Computed values

Crystal & Space group & Case & Method & Remark & Surface energy [J/m^2] \\
\hline
tetragonal Y₅Pd₄In & P4/mmm, tetragonal & (110) surface, 9.9 Å thick & HSE12s & doubtful: it includes the strain energy of another functional's geometry & 1.05 \\
Pt3Ni7 & C2/m & (100) surface, 12.8 Å film & DFT (r2SCAN) & - & 2.19 \\